{"formula": "gaseous AlMe2(CF3)", "case": "name: dimethyl(trifluoromethyl)aluminium", "xc": "ωB97M-V//ωB97X-D3(BJ)", "aluminum 3p content of the orbital containing the added electron in the relaxed negative ion [%]": 55, "aluminum 3s content of the orbital containing the added electron in the relaxed negative ion [%]": 19, "carbon 2p content of the orbital containing the added electron in the relaxed negative ion [%]": 6, "hydrogen 1s content of the orbital containing the added electron in the relaxed negative ion [%]": 6, "residual weight of the relaxed anion's extra-electron orbital after projecting out the occupied free-atom shells [%]": 10, "rms radius of the added electron's orbital at the anion equilibrium geometry [Å]": 2.2}
{"formula": "gaseous Al(tBu)2", "case": "name: bis(tert-butyl)aluminium", "xc": "ωB97M-V//ωB97X-D3(BJ)", "aluminum 3p content of the orbital containing the added electron in the relaxed negative ion [%]": 46, "aluminum 3s content of the orbital containing the added electron in the relaxed negative ion [%]": 27, "carbon 2p content of the orbital containing the added electron in the relaxed negative ion [%]": 14, "hydrogen 1s content of the orbital containing the added electron in the relaxed negative ion [%]": 4, "residual weight of the relaxed anion's extra-electron orbital after projecting out the occupied free-atom shells [%]": 5, "rms radius of the added electron's orbital at the anion equilibrium geometry [Å]": 2.2}
{"formula": "gaseous AlH2Ph", "case": "name: dihydrido(phenyl)aluminium", "xc": "ωB97M-V//ωB97X-D3(BJ)", "aluminum 3p content of the orbital containing the added electron in the relaxed negative ion [%]": 72, "aluminum 3s content of the orbital containing the added electron in the relaxed negative ion [%]": 10, "carbon 2p content of the orbital containing the added electron in the relaxed negative ion [%]": 9, "hydrogen 1s content of the orbital containing the added electron in the relaxed negative ion [%]": 4, "residual weight of the relaxed anion's extra-electron orbital after projecting out the occupied free-atom shells [%]": 4, "rms radius of the added electron's orbital at the anion equilibrium geometry [Å]": 2.4}
{"formula": "gaseous AlMe(NMe2)2", "case": "name: bis(dimethylamido)(methyl)aluminium", "xc": "ωB97M-V//ωB97X-D3(BJ)", "remark": "the ion is at best metastable", "aluminum 3p content of the orbital containing the added electron in the relaxed negative ion [%]": 48, "aluminum 3s content of the orbital containing the added electron in the relaxed negative ion [%]": 17, "nitrogen 2p content of the orbital containing the added electron in the relaxed negative ion [%]": 7, "hydrogen 1s content of the orbital containing the added electron in the relaxed negative ion [%]": 5, "carbon 2p content of the orbital containing the added electron in the relaxed negative ion [%]": 5, "residual weight of the relaxed anion's extra-electron orbital after projecting out the occupied free-atom shells [%]": 13}
{"formula": "gaseous AlMe2(NiPr2)", "case": "name: (diisopropylamido)dimethylaluminium", "xc": "ωB97M-V//ωB97X-D3(BJ)", "remark": "the ion is at best metastable", "aluminum 3p content of the orbital containing the added electron in the relaxed negative ion [%]": 46, "aluminum 3s content of the orbital containing the added electron in the relaxed negative ion [%]": 15, "hydrogen 1s content of the orbital containing the added electron in the relaxed negative ion [%]": 7, "nitrogen 2p content of the orbital containing the added electron in the relaxed negative ion [%]": 5, "carbon 2p content of the orbital containing the added electron in the relaxed negative ion [%]": 5, "carbon 2s content of the orbital containing the added electron in the relaxed negative ion [%]": 4}
{"formula": "gaseous AlMe(Me-amd)", "case": "name: (N,N'-dimethylacetamidinato)(methyl)aluminium", "xc": "ωB97M-V//ωB97X-D3(BJ)", "aluminum 3p content of the orbital containing the added electron in the relaxed negative ion [%]": 42, "aluminum 3s content of the orbital containing the added electron in the relaxed negative ion [%]": 32, "carbon 2p content of the orbital containing the added electron in the relaxed negative ion [%]": 10, "hydrogen 1s content of the orbital containing the added electron in the relaxed negative ion [%]": 4, "residual weight of the relaxed anion's extra-electron orbital after projecting out the occupied free-atom shells [%]": 8, "rms radius of the added electron's orbital at the anion equilibrium geometry [Å]": 2.3}
{"formula": "gaseous AlMe(NEt2)", "case": "name: (diethylamido)(methyl)aluminium", "xc": "ωB97M-V//ωB97X-D3(BJ)", "aluminum 3p content of the orbital containing the added electron in the relaxed negative ion [%]": 38, "aluminum 3s content of the orbital containing the added electron in the relaxed negative ion [%]": 37, "carbon 2p content of the orbital containing the added electron in the relaxed negative ion [%]": 9, "residual weight of the relaxed anion's extra-electron orbital after projecting out the occupied free-atom shells [%]": 6, "rms radius of the added electron's orbital at the anion equilibrium geometry [Å]": 2.1}
{"formula": "gaseous AlH(NEtMe)", "case": "name: (ethylmethylamido)hydridoaluminium", "xc": "ωB97M-V//ωB97X-D3(BJ)", "aluminum 3p content of the orbital containing the added electron in the relaxed negative ion [%]": 49, "aluminum 3s content of the orbital containing the added electron in the relaxed negative ion [%]": 33, "hydrogen 1s content of the orbital containing the added electron in the relaxed negative ion [%]": 11, "rms radius of the added electron's orbital at the anion equilibrium geometry [Å]": 2.0}